According to DD-PBE0 on HSE06 geometries, the N_{O}-Sn_{Ga} complex in monoclinic InGaZnO4 (#10) (Ga and Zn ordered in rows, charge +1, spin 1/2, on the O site with 2 Ga and 2 Zn at a mean 2.03 Å, about C1 symmetry, nucleus: In with 6 O at 2.13 to 2.25 Å, 3.31 Å from the atom with the most spin) (remark: the isotropic part lacks core polarization) has an isotropic ¹¹⁵In hyperfine coupling a of -19.6 MHz and an axial ¹¹⁵In hyperfine coupling b (A∥ = a + 2b) of -0.28 MHz.
According to PBEsol on HSE06 geometries, the Ge_{In}-F_{i} complex in bixbyite In2O3 (charge +1, spin 1/2, on the In site with 6 O at a mean 2.18 Å, about C1 symmetry, nucleus: In with 6 O at 2.12 to 2.28 Å, 3.55 Å from the atom with the most spin) (remark: a lower, rearranged state exists; the isotropic part lacks core polarization) has an isotropic ¹¹⁵In hyperfine coupling a of -18.7 MHz and an axial ¹¹⁵In hyperfine coupling b (A∥ = a + 2b) of -0.72 MHz.